Q: What does scalar-relativistic MP2 give for the phosphorus–barium neutral-atom pair in isolation (collision: head-on, energy: CM frame, electronic state: lowest found) (remark: not checked against measurements)?
A: The distance of closest approach (at 1 eV) is 2.039 Å, the distance of closest approach (at 3 eV) is 1.914 Å, the distance of closest approach (at 30 eV) is 1.439 Å, the distance of closest approach (at 100 eV) is 1.135 Å and the distance of closest approach (at 300 eV) is 0.836 Å.

Task: estimate the ωB97M-V//ωB97X-D3(BJ) result for the gas-phase dissociation MoCl4(NEt2)⁺ → MoCl4⁺ + NEt2 (remark: not checked against measurements; far from the other functionals; the ion is at best metastable).
Answer: dissociation energy at 0 K 2.29 eV

Task: estimate the HISS result for F interstitial in 4:2:3 (In:Ga:Zn) amorphous In-Ga-Zn oxide (site occupied as fluoride at defect charge -1, F lying 2.23 and 2.25 Å from two In cations and 2.49 Å from one Zn, electron chemical potential at the CBM, ½F₂ reference state) (remark: a learned potential made the glass; not checked against measurements; one site in one model).
Answer: formation energy (charge -1) -3.06 eV

Task: estimate the r²SCAN result for C at the coincidence interface of Cu(111) with C-terminated 3C-SiC(-1-1-1) (substituting for Cu 0.5 Å from the interface plane, one solute atom per 0.72 nm², matched at 13:9 surface cells, rotated by 13.9°, SiC strained by -1.4% and -1.4%) (remark: not checked against measurements; an idealized interface, with no sites tried inside the SiC; the solute relaxes over 1 Å off that site).
Answer: segregation energy from an interstitial site in bulk Cu (negative if bound) -0.18 eV

Q: What does G₀W₀@r2SCAN + r2SCAN relaxation energies give for the point defect Pᵢ in ferroelectric orthorhombic HfO₂ (remark: a lower state may be missing; an unsure finite-size correction; the host's gap may be too narrow; not converged with the cell's size; not checked against measurements)?
A: The transition level above valence band (+5/+3) is 2.38 eV.

Task: estimate the r2SCAN+rVV10 result for single Al atom on free-standing monolayer 1H-WSe₂ with one Se of the top layer substituted by O (adatom binding site reached from the lower side).
Answer: Bader charge of Al 0.89 e and shortest Al-Se distance 2.68 Å

Q: What does HSE06 on r2SCAN geometries give for a Zn atom (bonded to 4 O; 3.97 Å from the defect) at an O vacancy (charge 0; the missing O was bonded to 1 Ga and 2 Zn; nearest metals Ga at 1.4 Å, Zn at 1.6 Å, Zn at 2.2 Å, Ga at 3.1 Å and Ga at 3.5 Å) in amorphous Ga-Zn oxide (Ga:Zn = 1:1) (remark: such values missed their lab check; a learned potential made the glass)?
A: The quadrupole coupling C_Q of ⁶⁷Zn is 19.9 MHz.

Q: What does LAK give for orthorhombic Lu1 Ni1 Sn4 [Cmmm] (structure optimized with r2SCAN, axes chosen so that b > c > a)?
A: The mean Fermi velocity is 7.71 ×10⁵ m/s.